Calculated properties

[transition-state theory on rev-vdW-DF2//r²SCAN+rVV10] bare Ta(110), reaction BuSH → SBu* + H* (by S-H scission; BuSH = butanethiol), 1.23 nm² cell, gas at 10 Pa (remark: this method missed its lab check on sticking probabilities; an upper limit; no saddle was found): log10 of the reaction probability per impingement at T = 250 °C = 0.0
[LAK + defect scattering theory] Ru (elemental ruthenium) (No. 194), substitutional platinum: Tr(Δρ0)/(3c) (c → 0) = 1.29 μΩ cm per at.%
[LAK on r²SCAN geometries] amorphous indium gallium zinc oxide with an atomic ratio of In:Ga:Zn = 3:1:1, Zn atom (neighbours O at 1.91, 1.94 and 2.04 Å; nearest metal In at 2.79 Å; 1.73 Å from the defect) at an O vacancy (charge +1; the missing O was bonded to 2 In and 2 Zn; nearest metals Zn at 1.7 Å, In at 2.1 Å, Zn at 2.3 Å, In at 2.4 Å and In at 3.8 Å) (remark: a learned potential made the glass; it may ionize in a larger cell; this form is never the stable one in HSE06): s contribution to the local spin moment in the PAW sphere = 0.040 electrons, atomic p spin population (PAW sphere) = 0.050 electrons, spin-up minus spin-down d occupation in the atom's PAW sphere = 0.011 electrons
[DFT (r2SCAN)] a-Al2O3/a-In3GaZn2O8 interface with a nearby oxygen vacancy, 0.4 Å into the amorphous Al2O3 from interface 2, at a site bonded to 2 Al + 2 Zn (remark: one site in one model; a lower structure may be missing; the same calculation in HSE06 missed its lab check): effective correlation energy U for defect charge q = +1 = -2.03 eV
[optB88-vdW//rev-vdW-DF2] the reaction SiHN(C(CH3)(NCH(CH3)2))(CH(CH3)2)* → iPr-amd* + SiH* on Co/Si-terminated CoSi(100), iPr-amd: N,N'-diisopropylacetamidinate (remark: the same calculation in rev-vdW-DF2 missed its lab check): ETS − EIS, with the adsorbed reactant as initial state = 0.14 eV
[ωB97M-V//ωB97X-D3(BJ)] ZnI2⁻(g) → ZnI(g) + I⁻(g) (remark: not checked against measurements): dissociation energy D_0 = 1.54 eV
[LAK] LiIrB (No. 70), r2SCAN structure, axes a < b < c: Fermi velocity averaged over the Fermi surface = 5.41 ×10⁵ m/s
[r²SCAN ΔSCF on r²SCAN+rVV10 geometries] amorphous Al2O3 with 7.2 OH per nm², O atom (bonded to C, and to Al of the surface) of intact adsorbed acetone, coverage 0.90 per nm² (remark: one small patch, and a learned potential made the glass; the surface is metastable, as it has a lower form; less sure, as electrons probably drifted into a level that the hole pulls down): O 1s core ionization energy (relative to the vacuum level of the surface with no adsorbate, calibrated using one experimental peak) = 538.61 eV, EB(O 1s) − EB(substrate O 1s) = 2.58 eV, screening component of the substrate-referenced oxygen 1s binding-energy shift = 0.34 eV
[ωB97M-V/SMD//B3LYP-D4] first intermediate in the aqueous cleavage of the Si-Si bond of SiH2(SiH3)-SiH3 (a cluster model of silicon) by OH⁻, 3 further explicit waters, etchant at 1 mol/L, associative path; at this point: adduct: Wiberg index of the scissile Si–Si bond to the leaving group = 0.96, intrinsic atomic orbital (IAO) charge on the Si center = 0.40 e, IAO charge q(Si) of the leaving atom = 0.34 e, bond order (Wiberg) of the new Si–O linkage = 0.35
[DFT (r2SCAN)] InGaZnO4 in the R3m structure with 11.1% Hf occupancy of the In positions (dopant density 1.4×10²¹ cm⁻³), crystal with Ga and Zn in separate layers, periodic array of neutral dopants, at the undoped r2SCAN lattice, site symmetry m, no spin-orbit coupling (remark: not checked against measurements; another form is close in energy, and other methods may prefer it): energy shift of the top of the valence band on doping, with the cores of the host atoms lined up = 0.012 eV, fraction of spectral weight preserved at the valence band edge = 99 %, Hf contribution to the valence band maximum = 0.0 %, CBM shift upon doping, with host-core alignment = 0.048 eV, conduction-band-edge spectral weight after doping = 99 %, Hf character at the bottom of the conduction band = 1.2 %
[r²SCAN+rVV10] a free-standing (110) film of 3 cation layers cut from α-PbO2-type (Pbcn) GeO2, indexed on a 4.3 × 5.3 × 4.8 Å cell, bare (remark: not checked against measurements): σ_surf along the 4.77 Å cell vector (tension-positive convention) = -2.42 N/m, surface stress f⊥ (perpendicular to the 4.77 Å cell edge, positive for tension) = -1.96 N/m, absolute in-plane shear surface stress parallel to the 4.77 Å cell edge = 0.00 N/m
[DFT (r2SCAN)] amorphous indium gallium zinc oxide with an atomic ratio of In:Ga:Zn = 2:1:1, Ga atom (bonded to 4 O; 3.46 Å from the defect) at an O vacancy (charge +2; the missing O was bonded to 2 In and 1 Ga; nearest metals In at 2.3 Å, Ga at 2.4 Å, In at 2.4 Å, In at 2.7 Å and Ga at 3.5 Å) (remark: such values missed their lab check; a learned potential made the glass; includes a lasting rearrangement of the glass): C_Q (e²qQ/h) of ⁷¹Ga = 18.0 MHz, quadrupolar asymmetry = 0.45
[DFT (r2SCAN)] O interstitial in a TaC(001)/monoclinic HfO2(001)/TaC(001) stack, 3.9 Å inside the electrode from interface 2, 7.5×10¹³ per cm² (remark: one site in one model; only its sign was checked against measurements): electron Schottky barrier shift (positive if the effective work function rises) = -0.01 eV
[PBEsol ΔSCF on HSE06 geometries] Si(001) with an overlayer of Al2O3, Al atom (bonded to 5 O at 1.76 to 1.97 Å; 1.9 Å from the defect's centre; 2.1 Å into the amorphous Al2O3 from the interface) at an O vacancy (charge 0; 0.2 Å into the amorphous Al2O3 from the interface) in a stack (remark: atoms' shifts narrowly missed their lab check; one small model of the interface; includes a wider rearrangement of the stack; the frozen core made Al's shifts 12% off in test molecules): Al 2p core-level shift with respect to the mean binding energy in the interior of a-Al2O3 without the defect = -0.30 eV, Al 2p core-level shift in the initial-state approximation, relative to the average for atoms inside the amorphous Al2O3 in the absence of the defect = 0.09 eV, final-state shift ΔEFS(Al 2p) vs. the mean line inside a-Al2O3 without the defect = -0.39 eV
[RPBE//rev-vdW-DF2] the reaction cyclo[C(CH2CH3)(SiH)CHCHCHCH]* → cyclo[C(CH2CH3)(Si)CHCHCHCH]* + H* on Si-terminated NiSi2(111) (remark: not checked against measurements): reaction energy relative to isolated adsorbed species, without coadsorbate interactions = 0.12 eV
[hybrid DFT (HSE06)] diamond cubic Si (Fd-3m), interstitial C next to interstitial N, charge 0, spin 1/2, about Cs symmetry, nucleus: Si with 4 Si at 2.32 to 2.36 Å, 3.36 Å from the atom with the most spin, mean of 2 alike: atomic spin population (Voronoi partitioning) = 0.040 electrons, atomic s spin population ρs (PAW sphere) = 0.006 electrons, PAW-sphere p spin population of the atom = 0.016 electrons
[optB88-vdW//rev-vdW-DF2] splitting of surface-bound Ir(CH2CHCH2)3 into surface-bound Ir(CH2CHCH2)2(CH2CHCH) and H on the Al/Ir-terminated (110) face of IrAl already carrying 2.8 CH2CHCH2 adsorbates per square nanometer, 1.79 nm² cell (remark: the same calculation in rev-vdW-DF2 missed its lab check on clean surfaces' barriers; the clean surface was searched harder than the layer; it binds differently on the clean surface): transition-state destabilization relative to the clean surface, both energies referenced to the gas (positive = less stable) = 0.24 eV
[transition-state theory on rev-vdW-DF2//r²SCAN+rVV10 (no better than guessing on published processes)] clean ruthenium (0001) versus OH-terminated amorphous SiO2 (4.1 OH/nm²), initial uptake of tricarbonyl(trimethylenemethane)ruthenium after the inhibitor 2,2,6,6-tetramethyl-3,5-heptanedione (enol) (100 Pa; a layer with a one-molecule gap in each cell wherever it stays), precursor at 10 Pa (remark: this method missed its lab check on sticking probabilities; first steps on ideal surfaces, not a film's selectivity; one patch of a glass that a learned potential made; the reference surface relaxed to a lower form; the slab has a lower form; this approach missed its lab check on selectivity; uptake on Ru(0001) is rough; uptake on SiO2 may be too low): decadic logarithm of the uptake rate ratio r(Ru(0001))/r(SiO2) at 150 °C = 8.7
[RPBE ΔSCF on r²SCAN+rVV10 geometries] bare RuAl(110), surface Al atom (bonded to 6 Ru and 4 Al, and to Cl of the adsorbate; level with the adsorbate-free surface's top heavy atom) beside reacted SiH3Cl (split into SiH (on Ru), 2 × H (on Ru) and Cl (on Al and Ru)), coverage 1.00 per nm² (remark: its lab check passed, but had no case like this; its calibration, in a metal, may not carry over; other products may be lower): Al 2p3/2 binding energy (referenced to the Fermi level, calibrated to one measured line) = 72.67 eV
[PBE0-D3(BJ)//ωB97X-D3(BJ)] the gas-phase dissociative ionization e⁻ + WF4(OH) → WF4⁺ + OH + 2 e⁻ (remark: not checked against measurements): thermodynamic threshold (T = 0 K) = 12.84 eV
[PBEsol on r²SCAN+rVV10 geometries] a shorted capacitor of polar (Pca21) Hf0.5Zr0.5O2 (111) between Rh(111) electrodes, 6 cation planes thick, ordered alloy, fcc Rh strained to fit the film, abrupt single-domain model, polarization counted from cubic fluorite (remark: the same calculation in HSE06 missed its lab check): electron Schottky barrier height with polarization pointing away from the interface = 1.79 eV, EC − EF at the interface that the polarisation points towards = 1.88 eV, depth of the valence-band maximum below the electrode Fermi level (P away from the interface) = 2.23 eV, hole Schottky barrier height with polarization pointing toward the interface = 2.14 eV
[r²SCAN with semicore states] amorphous In-Zn oxide (In:Zn = 1:2), 84 O atoms, defect-free, quenched sample 2 (remark: such values missed their lab check; a learned potential made the glass): mean abs(C_Q) of O-17 over all sites = 2.72 MHz, mean absolute ¹⁷O C_Q of the 12 OM3 sites (M = metal) = 4.03 MHz, mean absolute ¹⁷O C_Q of the 69 OM4 sites (M = metal) = 2.53 MHz, mean absolute ¹⁷O C_Q of the 3 OM5 sites (M = metal) = 1.76 MHz
[r²SCAN-D4//ωB97X-D3(BJ)] gas-phase dissociative ionization e⁻ + Al(C5Me5)Me → Al(C5Me5)⁺ + CH3 + 2 e⁻ (remark: not checked against measurements): thermodynamic threshold (T = 0 K) = 7.95 eV
[RPBE//rev-vdW-DF2] adlayer of Cp on W(110), 1.78 nm² cell (remark: not checked against measurements; a forced packing, past saturation): adlayer formation energy per adsorbate at 4.5/nm², with gaseous CH4 and H2 as reference states = 6.62 eV
[HSE06 (relaxed in HSE06)] interstitial O in amorphous In-Ga-Zn oxide (In:Ga:Zn = 2:3:1), at a site where it rests at charge 0 as a peroxide ion, with O bonded to Ga at 1.89 Å, In at 2.37 Å, and O bonded to Ga at 1.94 Å, In at 2.20 Å, Fermi level at the conduction band minimum, against ½O2 (remark: a learned potential made the glass; not checked against measurements, and a related check on crystals missed; one site in one model): ΔEf (charge 0) = 1.02 eV, ΔEf (charge -1) = 0.54 eV, ΔEf (charge -2) = -0.76 eV
[r²SCAN+rVV10] low-density amorphous SiO2, one HF molecule, at one cell's lowest site, centred 2.54 Å from the nearest atom of the undisturbed glass, closest contact H to O 1.64 Å, at rest (remark: the glass is a bond-switching model): net molecular charge (Bader) = -0.04 e, bond distance within the molecule = 0.955 Å, largest single-atom displacement of the glass network = 0.15 Å, distortion energy of the glass matrix = 0.07 eV
[r²SCAN (VASP)] Al (aluminium) (No. 225), gallium replacing aluminum at the intrinsic stacking fault on the (111) plane, relative to its site in the bulk (remark: not checked against measurements): site energy at 1.2 Å from the fault center (hexagonal stacking) = -0.030 eV, relative energy of the site with local cubic stacking at a distance of 3.5 Å from the middle of the fault = 0.009 eV, relative energy of the site with local cubic stacking at a distance of 5.8 Å from the middle of the fault = -0.010 eV, relative energy of the site with local cubic stacking at a distance of 10.4 Å from the middle of the fault = 0.002 eV
[HSE06 on r²SCAN geometries] InGaZnO4 in the amorphous state, In atom (bonded to 6 O; 3.64 Å from the defect) at an O vacancy (charge +2; the missing O was bonded to 2 In and 1 Zn; nearest metals In at 1.9 Å, In at 2.3 Å, Zn at 2.4 Å, Ga at 3.4 Å and Ga at 3.5 Å) (remark: such values missed their lab check, which had only other elements; a learned potential made the glass; includes a lasting rearrangement of the glass): ¹¹⁵In NMR quadrupolar coupling parameter C_Q = -347 MHz
[r²SCAN with semicore states] amorphous In2O3, O atom (bonded to 4 In at 2.10 to 2.21 Å), defect-free, quenched sample 1 (remark: such values missed their lab check; a learned potential made the glass): ¹⁷O quadrupole coupling C_Q (eQV_zz/h) = 2.07 MHz
[HSE06 ΔSCF on r²SCAN+rVV10 geometries] gaseous tetramethoxozirconium (Zr(OMe)4), O atom (bonded to C and Zr; one of 4 alike), isolated molecule (remark: its lab check passed, but lacked some of these elements): vacuum-referenced O 1s core-level binding energy calibrated against one experimental peak = 536.77 eV, XPS chemical shift of O 1s vs. O bonded to 2 H in H2O(g) = -3.13 eV
[a mean-field microkinetic model on rev-vdW-DF2 (worse than guessing on published processes)] Ni(PF3)4/purge/SiH3N(CH3)2/purge thermal ALD cycle for Ni2Si on δ-Ni2Si(100) (Ni-terminated, axes ordered b < a < c), doses: 10 Pa for 2 s then 100 Pa for 10 s, with 5 s purges (remark: this model missed its lab check; growth from the precursor alone may be false; saturation is unsure, as dense layers rebuild the surface; no growth of Ni2Si, with solid C favoured; that may be false, as this functional puts deposition too far uphill): net Ni growth per cycle at 400 °C = 0.025 atoms/nm², net Si growth per cycle at 400 °C = 0.050 atoms/nm²
[r²SCAN + T-matrix and Boltzmann transport] wurtzite AlN (P63mc), Cl on N's site, neutral, Cl relaxed off the site, 1e20 defects/cm³, 300 K, relaxation-time approximation (remark: this method missed its lab check; the change in the bonds probably reaches beyond the atoms calculated): vibrational frequency below which modes carry 50% of the phonon heat flux = 5.0 THz, phonon mean free path Λ corresponding to a normalized cumulative thermal conductivity of 50% = 61 nm